Computed values

Crystal  Case  Functional  Distance between B and the closest Zr atom [angstrom]
one B atom replacing one Si atom 0.4 Å under the Si-terminated (021) face of ZrSi$_2$  cell axes ordered c < a < b, B displaced from the lattice site after relaxation  rev-vdW-DF2  2.58